Calculated properties

When Cu16Cd7PdO32 in I-4 is calculated with r²SCAN+U (remark: the magnetic order is undecided), the net magnetic moment is 0.01 μB per atom. When FeSiAsO6 in P-31c is calculated with hybrid DFT (HSE06), the net magnetic moment is 0.00 μB per atom.